First-principles data

crystal & space group & system & theory & remark & result \\
\hline
4H-SiC & - & As–vacancy complex (AsSi–VC), 4H polytype, C(h) and Si(h) sites, q = +2, S = 1/2, ~C_3v & PBEsol on HSE06 geometries & - & net spin on all the As atoms 0.20 electrons; net spin on all the C atoms 0.36 electrons; net spin on all the Si atoms 0.44 electrons \\
zinc-blende GaAs & F-43m & vacancy of As next to interstitial H, charge +1, spin 1/2, about Cs symmetry & DD-PBE0 on HSE06 geometries & this charge is never the stable one & net spin on all the As atoms 0.30 electrons; net spin on all the Ga atoms 0.61 electrons; net spin on all the H atoms 0.09 electrons \\
alpha-quartz SiO2 & P3221 & As on Si's site next to P on Si's site, charge -1, spin 1/2, about C1 symmetry & HSE06 & this charge is never the stable one & net spin on all the As atoms 0.69 electrons; net spin on all the O atoms 0.29 electrons; net spin on all the P atoms 0.00 electrons; net spin on all the Si atoms 0.02 electrons \\
m-HfO$_2$ & - & O-site As (AsO), net charge +2, electron spin 1/2, host O site with 3 bonds to Hf averaging 2.08 Å, symmetry close to C1 & PBEsol on HSE06 geometries & this charge is never the stable one & net spin on all the As atoms 0.47 electrons; net spin on all the Hf atoms 0.17 electrons; net spin on all the O atoms 0.36 electrons \\
monoclinic Ga$_2$O$_3$ & - & O-site As (AsO), net charge +2, electron spin 1/2, host O site with 3 bonds to Ga averaging 1.91 Å, symmetry close to C1 & PBEsol on HSE06 geometries & this charge is never the stable one & net spin on all the As atoms 0.50 electrons; net spin on all the Ga atoms 0.12 electrons; net spin on all the O atoms 0.39 electrons \\
Si-I & - & As–Pt complex (AsSi–PtSi), -1 charge state, spin-1, near-C_3v symmetry & PBEsol on HSE06 geometries & the ground state is unsure; sensitive to the k-mesh & net spin on all the As atoms 0.03 electrons; net spin on all the Pt atoms 0.25 electrons; net spin on all the Si atoms 1.72 electrons \\
alpha-GaN & - & As–vacancy complex (AsN–VN), 0 charge state, S = 1/2, symmetry close to Cs & PBEsol on HSE06 geometries & - & net spin on all the As atoms 0.00 electrons; net spin on all the Ga atoms 0.61 electrons; net spin on all the N atoms 0.39 electrons \\
cubic diamond (C) & - & As-vacancy complex (AsC–VC), charge state +1, total spin 1, approximate point group D3d & HSE06 & - & net spin on all the As atoms -0.03 electrons; net spin on all the C atoms 2.03 electrons \\